Simulation summary

Within TM, Ba2Sr4N3H3 (C2/m) (remark: doubtful) is found to have a hole mass (harmonic mean over directions) of 1.928 m_e.

Within WC, a (112̄0)-oriented surface of rhombohedral Al₂In₃Sb₅ (R3m) (9.0 Å slab) (remark: doubtful: it includes the strain energy of another functional's geometry) is found to have a surface energy of 0.49 J/m2.

Within PBEsol, CdZn4Se3Te2 (Imm2) is found to have a lowest optical phonon at the zone centre (negative if imaginary) of 35.92 cm⁻¹.

Within r²SCAN+SOC, Pb substituting for Mg (site 1 of 2) in Mg2La (P63/mmc) (1 in 24) (remark: doubtful: it includes the strain energy of another functional's geometry) is found to have a substitution energy of -1.15 eV.

An isolated sheet of monoclinic Zr₃HfS₈ (P2/m) (2-layer slab) was studied in r²SCAN+D3(BJ), where its electron affinity equals 5.28 eV.

Within r²SCAN+SOC, a (101)-oriented surface of tetragonal CuSr₂ (I4/mcm) (12.9 Å slab) (remark: doubtful: it includes the strain energy of another functional's geometry) is found to have a surface energy of 0.39 J/m2.

A tellurium dopant on a sulfur site (TeS) in monoclinic Sn₃HfS₂Se₆ (P2/m) (sublattice concentration 1/4) was studied in HSE06+D3(BJ), where its calculated widest gap near the Fermi level equals 0.229 eV and its calculated gap between filled and empty levels equals 0.229 eV.

A (001)-oriented surface of monoclinic Pb₂SeO₄F₂ (C2/c) (8.3 Å slab) was studied in r²SCAN+rVV10, where its electron affinity equals 2.30 eV.

orthorhombic Ta₃HfSi₂ (Fmm2) was studied in r²SCAN, where its formation energy equals -0.64 eV/atom.

Within PBEsol, a (110)-oriented surface of cubic InPtZr (F4̄3m) (4.5 Å slab) is found to have a surface energy of 1.53 J/m2.

A neutral cobalt-site vacancy (VCo) (4-fold site) in tetragonal NiCo₅Se₈ (I4̄m2) (28-atom simulation cell, with respect to the elemental phases) was studied in MACE-MPA-0 (machine-learned potential), where its formation energy equals 0.29 eV.

Within r²SCAN+D3(BJ), an isolated sheet of orthorhombic LaBrI₂ (Cmcm) (2-layer slab) is found to have an electron affinity of 3.76 eV.

Br substituting for At (2-fold site) in a sheet of LaAt3 (1 in 24) was studied in HSE06, where its electron affinity equals 3.39 eV.

Within HSE06, neutral antisite scandium on the aluminum sublattice (ScAl) in monoclinic InAlScYN₄ (P2/m) (cell size N_atoms = 32) is found to have a calculated widest gap near the Fermi level of 2.312 eV and a calculated gap between filled and empty levels of 2.312 eV.

Within HSE06, a neutral B interstitial in NbCrN (P4/nmm) (24-atom cell) is found to have a density of states within about 0.4 eV of the Fermi level of 0.265 states/eV per atom.

Neutral antisite tellurium on the titanium sublattice (TeTi) in orthorhombic TiZrAs₂Te₂ (Imm2) (cell size N_atoms = 30) was studied in LDA, where its density of states within about 0.4 eV of the Fermi level equals 0.325 states/eV per atom.